| Formula | Space group | Theory | 589 nm refractive index along an indicatrix axis inclined at 3° to a | Refractive index nb at 589 nm | Refractive index (589 nm, nearly ⊥ ab plane) |
|---|---|---|---|---|---|
| IrWTe₄ | Cm | r2SCAN+rVV10 shifted to the HSE06 gap | 3.54 | 4.14 | 4.50 |